Computed values

Q: What does r2SCAN meta-GGA give for SrCoZn2Ga (space group P4/mmm)?
A: The imaginary part of the interband dielectric function at 0.5 eV is 8.9, the imaginary part of the interband dielectric function at 0.75 eV is 5.8, the imaginary part of the interband dielectric function at 1 eV is 7.8, the imaginary part of the interband dielectric function at 1.25 eV is 14, the imaginary part of the interband dielectric function at 1.5 eV is 16 and the imaginary part of the interband dielectric function at 2 eV is 24.

Task: estimate the r2SCAN meta-GGA result for Y6Mg5Sn (space group Cmmm).
Answer: imaginary part of the interband dielectric function at 3 eV 12 and imaginary part of the interband dielectric function at 5 eV 5.7

Task: estimate the r2SCAN meta-GGA result for Y3IrZn3 (space group C2/m).
Answer: imaginary part of the interband dielectric function at 3 eV 9.9 and imaginary part of the interband dielectric function at 5 eV 5.3

Task: estimate the r2SCAN meta-GGA result for CaRhIn (space group Pnma).
Answer: imaginary part of the interband dielectric function at 3 eV 9.5 and imaginary part of the interband dielectric function at 5 eV 3.9

Task: estimate the r2SCAN meta-GGA result for LaNiGa2Al4 (space group P4/mmm).
Answer: imaginary part of the interband dielectric function at 3 eV 22 and imaginary part of the interband dielectric function at 5 eV 8.1

Task: estimate the r2SCAN meta-GGA result for MoSi2 (space group Pnma).
Answer: imaginary part of the interband dielectric function at 0.5 eV 8.1, imaginary part of the interband dielectric function at 0.75 eV 4.7, imaginary part of the interband dielectric function at 1 eV 5.0, imaginary part of the interband dielectric function at 1.25 eV 6.3, imaginary part of the interband dielectric function at 1.5 eV 6.9 and imaginary part of the interband dielectric function at 2 eV 7.8

Q: What does r2SCAN+rVV10 give for La6Se5 (space group C2/m)?
A: The imaginary part of the interband dielectric function at 3 eV is 3.7 and the imaginary part of the interband dielectric function at 5 eV is 5.5.

Q: What does r2SCAN meta-GGA give for Ba3Mg2Ag2Au4 (space group P-3m1)?
A: The imaginary part of the interband dielectric function at 3 eV is 3.1 and the imaginary part of the interband dielectric function at 5 eV is 4.4.

Task: estimate the r2SCAN meta-GGA result for La2AlSi2 (space group P4/mbm).
Answer: imaginary part of the interband dielectric function at 3 eV 16 and imaginary part of the interband dielectric function at 5 eV 8.9

Q: What does r2SCAN meta-GGA give for MgPd2ZnAl2 (space group P-3m1)?
A: The imaginary part of the interband dielectric function at 0.5 eV is 62, the imaginary part of the interband dielectric function at 0.75 eV is 31, the imaginary part of the interband dielectric function at 1 eV is 20, the imaginary part of the interband dielectric function at 1.25 eV is 18, the imaginary part of the interband dielectric function at 1.5 eV is 15 and the imaginary part of the interband dielectric function at 2 eV is 17.

Task: estimate the r2SCAN meta-GGA result for Pd8CuTe2 (space group Immm).
Answer: imaginary part of the interband dielectric function at 3 eV 10 and imaginary part of the interband dielectric function at 5 eV 5.6

Q: What does r2SCAN meta-GGA give for Zr2Se (space group Pnnm)?
A: The imaginary part of the interband dielectric function at 0.5 eV is 60, the imaginary part of the interband dielectric function at 0.75 eV is 42, the imaginary part of the interband dielectric function at 1 eV is 32, the imaginary part of the interband dielectric function at 1.25 eV is 28, the imaginary part of the interband dielectric function at 1.5 eV is 26 and the imaginary part of the interband dielectric function at 2 eV is 21.